delta-AlO(OH) (space group #31)
functional: a switching path (energies and Berry phases in r2SCAN+rVV10)
theoretical polarization switching field: 20.4 MV/cm